Computed values

With DFT-r2SCAN, we obtain for Al₂CaGe₂ (P6₃/mmc) an aluminum 3p occupation number per atom of 1.9, a barycentre of the filled part of the Al 3p band referenced to the Fermi energy of -4.78 eV, a germanium 4s occupation number per atom of 1.4, a barycentre of the filled part of the Ge 4s band referenced to the Fermi energy of -8.84 eV, a germanium 4p occupation number per atom of 3.5 and a barycentre of the filled part of the Ge 4p band referenced to the Fermi energy of -2.97 eV. Calculations on Sn4SbAs5 (I4/mmm) with DFT-r2SCAN yield a reflectivity for light of wavelength 450 nm of 79 %, a reflectivity for light of wavelength 550 nm of 79 %, a reflectivity for light of wavelength 633 nm of 77 % and a reflectivity for light of wavelength 650 nm of 76 %. With r²SCAN+U, we obtain for sodium manganese trichloride (R3̄) a C15 of 2.7 GPa. Calculations on HfCo₂Si (Fm3̄m) with DFT-r2SCAN yield a cobalt 3d occupation number per atom of 7.9, a barycentre of the filled part of the Co 3d band referenced to the Fermi energy of -2.28 eV, a hafnium 5d occupation number per atom of 3.4, a barycentre of the filled part of the Hf 5d band referenced to the Fermi energy of -3.32 eV, a silicon 3p occupation number per atom of 3.1 and a barycentre of the filled part of the Si 3p band referenced to the Fermi energy of -4.33 eV. With r²SCAN+rVV10 shifted to the HSE06 gap, we obtain for TbKGeS₄ (P2₁) a static index of refraction (electronic only) of 2.21, an optical permittivity ε_opt of 4.88, a refractive index at 589 nm of 2.30, a zero-frequency electronic birefringence Δn(0) of 0.103, an optical birefringence at 589 nm of 0.125 and an Abbe's number of 18. Calculations on RuAg₃F₇ (Cm) with r²SCAN+SOC yield an energy separation of the spin-split valence bands of 18 meV, a valence-band linear Rashba/Dresselhaus spin-splitting coefficient of 0.11 eV Å, a magnitude of the conduction-band spin splitting of 22 meV and a CB spin-splitting coefficient α of 0.16 eV Å. With DFT-r2SCAN, we obtain for AlZn₃Ca₃ (C2/m) an imaginary part of the interband dielectric function at 0.5 eV of 90, an imaginary part of the interband dielectric function at 0.75 eV of 58, an imaginary part of the interband dielectric function at 1 eV of 33, an imaginary part of the interband dielectric function at 1.25 eV of 25, an imaginary part of the interband dielectric function at 1.5 eV of 20 and an imaginary part of the interband dielectric function at 2 eV of 11. With r²SCAN+SOC, we obtain for ScSbO₄ (C2/c) an E_g (r2SCAN+SOC) of 3.28 eV. Calculations on Sn₃InSr₂ (Cm) with DFT-r2SCAN yield a Sr 4d PDOS at E_F (states/eV/Sr atom) of 0.43, an In 5s PDOS at E_F (states/eV/In atom) of 0.092, an In 5p PDOS at E_F (states/eV/In atom) of 0.33, a Sn 5s PDOS at E_F (states/eV/Sn atom) of 0.068 and a Sn 5p PDOS at E_F (states/eV/Sn atom) of 0.33. Calculations on RhFe₃ (P4/mmm) with DFT-r2SCAN yield a Fe 3d PDOS at E_F (states/eV/Fe atom) of 0.29 and a Rh 4d PDOS at E_F (states/eV/Rh atom) of 0.16. With r²SCAN+rVV10, we obtain for Bi₂CeRb₃Se₆ (C2/m) an enthalpy of formation of -1.28 eV atom⁻¹. Calculations on Mo₂LuRbO₈ (P3̄m1) with DFT-r2SCAN yield a m_h (∥ ab) of 9.7 m_0 and a m*_h,∥c of 8.7 m_0. With DFT-r2SCAN, we obtain for NbFeSn (F-43m) a volume-normalized absorption cross section of a small nanosphere in water (400–700 nm) of 8.8 μm²/μm³ and a volume-normalized absorption cross section of a small nanosphere in water (700–1350 nm) of 3.1 μm²/μm³. Calculations on Zn₂₃Sc₆Ge (Fm3̄m) with DFT-r2SCAN yield an enthalpy of formation of -0.35 eV atom⁻¹. Calculations on Pt₅HfAs (P4/mmm) with DFT-r2SCAN yield an incompressibility of 205 GPa. With r²SCAN+U, we obtain for MnFeP₂O₈ (Pmn2₁) a first-neighbor distance r(P–O) of 1.51 Å, a first-neighbor distance r(Mn–O) of 1.87 Å and a first-neighbor distance r(Fe–O) of 1.91 Å. With r²SCAN shifted to the HSE06 gap+SOC, we obtain for K4BaU3O12 (Im-3m) an absorption threshold for vertical transitions at α = 10 μm⁻¹ of 4.21 eV, a direct-transition absorption coefficient α(589 nm) of 0.00 per μm and a limiting efficiency of a 0.5-micrometre-thick solar cell based on the direct absorption spectrum of 0.9 %. Calculations on GaCu₄P₁₀ (R3m) with DFT-r2SCAN yield an average Bader volume of Cu of 14.0 Å^3, an average Bader volume of Ga of 15.5 Å^3 and an average Bader volume of P of 18.1 Å^3. With DFT-r2SCAN, we obtain for PtMgBi₂O₆ (P2₁/c) a Pugh ratio (K/G) of 1.65, a longitudinal wave velocity of 4.39 km s⁻¹, a transverse elastic wave velocity v_t of 2.54 km s⁻¹, a Debye velocity of 2.82 km s⁻¹, a Debye temperature of 361 K and a glass limit of κ_lat of 0.97 W/(m·K). Calculations on TaHf₂Sc₃N₆ (C2/m) with DFT-r2SCAN yield a maximum ρλ over the transport axes of 12.9 ×10⁻¹⁶ Ω m². With r²SCAN+rVV10, we obtain for ThPdBaSe₃ (Cmcm) a hull distance of 1 meV per atom, a cohesive energy per atom of 5.38 eV atom⁻¹, a ρ_calc of 7.41 g/cm^3 and a ΔE_f with SOC of -1.858 eV atom⁻¹. With DFT-r2SCAN, we obtain for Ba2PdGa3Al4 (P-4m2) a plasma energy of 3.74 eV, an rms Fermi velocity ⟨v_F²⟩^(1/2) of 4.99 ×10⁵ m/s, a product of electrical resistivity ρ and carrier mean free path λ of 19.9 ×10⁻¹⁶ Ω m², a smallest intraband plasma frequency of 2.84 eV, a maximum plasma energy ħω_p of 4.11 eV and a resistivity scaling figure of merit ρλ for the best axis of 16.4 ×10⁻¹⁶ Ω m². Calculations on Mo2NCl8 (P2/c) with r²SCAN+U+rVV10 yield a largest magnetic moment from the spin density integrated over an atomic sphere of 0.65 Bohr magnetons and an energy of the most stable non-altermagnetic spin configuration with respect to the most stable altermagnetic one of -2.6 meV per magnetic atom. Calculations on PuCe₄S₁₀ (I4/m) with DFT-r2SCAN yield a magnetization M of 0.00 Bohr magnetons per atom.